At the GGA-PBE level, a (110) slab of orthorhombic PtCuAl₄ [Cmme, orthorhombic] (slab thickness = 6.7 Å) shows an average nearest-neighbor distance ⟨d_NN⟩ of 2.513 Å, an extent of the slab's atomic coordinates along the surface normal of 5.279 Å and a minimum distance between any two atoms of 2.466 Å. At the GGA-PBEsol level, the (001) surface of BiS2 [C2/m] (4.4 Å film) shows an average nearest-neighbor distance ⟨d_NN⟩ of 2.390 Å, an extent of the slab's atomic coordinates along the surface normal of 3.060 Å and a minimum distance between any two atoms of 2.098 Å. At the PBE+D3(BJ) level, a nanosheet of monoclinic ScSbSTe₂ [Cm, monoclinic] (2 layers thick) shows an average nearest-neighbor distance ⟨d_NN⟩ of 2.750 Å, a geometric thickness (center to center of the outermost atoms) of 16.88 Å and an average interlayer spacing of 9.788 Å. At the GGA-PBEsol level, a (11-20) slab of rhombohedral RhPt [R-3m, rhombohedral] (slab thickness = 5.5 Å) shows an average nearest-neighbor distance ⟨d_NN⟩ of 2.605 Å, an extent of the slab's atomic coordinates along the surface normal of 3.955 Å and a minimum distance between any two atoms of 2.595 Å. At the GGA-PBEsol level, a (110) slab of bcc Ta (slab thickness = 7.0 Å) shows an average nearest-neighbor distance ⟨d_NN⟩ of 2.786 Å, an extent of the slab's atomic coordinates along the surface normal of 4.500 Å and a minimum distance between any two atoms of 2.786 Å. According to GGA-PBEsol, a (110) slab of tetragonal BeZnO₂ [I-42d, tetragonal] (slab thickness = 4.5 Å) has an average nearest-neighbor distance ⟨d_NN⟩ of 1.641 Å, an extent of the slab's atomic coordinates along the surface normal of 3.330 Å and a minimum distance between any two atoms of 1.532 Å. According to GGA-PBEsol, a (10-10) slab of rhombohedral ordered Ga₀.₅In₀.₅N [R-3m, rhombohedral] (slab thickness = 5.4 Å) has an average nearest-neighbor distance ⟨d_NN⟩ of 1.953 Å, an extent of the slab's atomic coordinates along the surface normal of 6.639 Å and a minimum distance between any two atoms of 1.831 Å. At the GGA-PBEsol level, the (100) surface of BaAl4 [I4/mmm] (9.0 Å film) shows an average nearest-neighbor distance ⟨d_NN⟩ of 2.835 Å, an extent of the slab's atomic coordinates along the surface normal of 7.016 Å and a minimum distance between any two atoms of 2.647 Å. At the r²SCAN level, the (001) surface of W2MoSi6 [C222] (13.2 Å film) shows an average nearest-neighbor distance ⟨d_NN⟩ of 2.499 Å, an extent of the slab's atomic coordinates along the surface normal of 11.10 Å and a minimum distance between any two atoms of 2.434 Å. According to GGA-PBEsol, a (010) slab of monoclinic ordered Sc₀.₇₅In₀.₂₅N [C2/m, monoclinic] (slab thickness = 8.0 Å) has an average nearest-neighbor distance ⟨d_NN⟩ of 2.142 Å, an extent of the slab's atomic coordinates along the surface normal of 6.394 Å and a minimum distance between any two atoms of 2.043 Å. According to GGA-PBE, a (001) slab of alpha-Al (slab thickness = 4.0 Å) has an average nearest-neighbor distance ⟨d_NN⟩ of 2.858 Å, an extent of the slab's atomic coordinates along the surface normal of 2.144 Å and a minimum distance between any two atoms of 2.858 Å. At the GGA-PBE level, the (11-20) surface of Ga5P2As3 [R3m] (8.0 Å film) shows an average nearest-neighbor distance ⟨d_NN⟩ of 2.404 Å, an extent of the slab's atomic coordinates along the surface normal of 6.679 Å and a minimum distance between any two atoms of 2.349 Å.